Computed values

hybrid DFT (HSE06) run on corundum-type V2O3, substitutional Zr impurity at the vanadium site (Zr_V), 1 out of 16 finished: substitution energy = -1.30 eV
hybrid DFT (HSE06) run on Ta2Pt4Ni3, (001)-oriented film, thickness t ≈ 8 Å (ordered-cell indices), Ru substitution at the outermost Ni sites finished: theoretical band-gap energy = 0.00 eV
rSCAN run on Na2PtS2 (space group Immm) (remark: doubtful: it includes the strain energy of another functional's geometry) finished: formation energy = -1.01 eV/atom
TASK run on LaRhPdSbAs (space group P4/nmm), (100) surface, 17.9 Å film finished: vacuum work function = 3.75 eV
MS1 run on TiAuAl2 (space group P4/mmm) (remark: doubtful: it includes the strain energy of another functional's geometry) finished: formation energy = -0.63 eV/atom
hybrid DFT (HSE06) run on BaTeO4(0 0 1) surface (space group P21/c), d_slab = 13.5 Å finished: EA = 2.07 eV
PET-MAD-S 1.6 (machine-learned potential) run on η-AuSn4(0 0 1) surface (space group Ccce), d_slab = 13.0 Å finished: specific surface energy = 0.44 J m-2
DFT (r2SCAN) run on LiFeO3 (space group R-3), neutral Li-on-Fe antisite defect (LiFe), 40-atom supercell, referenced to the pure elements finished: formation energy = 5.88 eV
DFT (r2SCAN) run on NiPt (space group P3m1) finished: atomic volume = 13.4 Å³ per atom
hybrid DFT (HSE06) run on Pd2NiGe4 (space group R-3m), (10-11) surface, 9.9 Å film (remark: doubtful: it includes the strain energy of another functional's geometry) finished: specific surface energy = 0.82 J m-2
DFT (r2SCAN) run on AgS2 (space group P2/c), neutral S vacancy (VS) (site 2 of 2), 24 atoms/cell finished: maximum host-atom displacement Δr_max = 0.523 Å
DFT (r2SCAN) run on Co8Au (space group I4/mmm) finished: net magnetization = 1.63 μB/atom
PET-OMat-S (machine-learned potential) run on YSi3 (space group I4/mmm), substitutional Ru impurity at the Y site (RuY) (17-fold site), 1 out of 8 finished: substitution energy = 2.12 eV
DFT (r2SCAN) run on CuHg2AlS4 (space group I-4) finished: formation energy = -0.59 eV/atom
OFR2 run on Zn2SSe (space group P1), substitutional Cd impurity at the Zn site (CdZn) (site 3 of 8), 1 out of 16 finished: theoretical max. energy gap near EF = 1.677 eV, theoretical energy of the lowest unoccupied state relative to the highest occupied state = 1.677 eV
hybrid DFT (HSE06) run on ScHfZr2N (space group P2/m), W substituting for Zr, 1 in 12 finished: substitution energy = 1.69 eV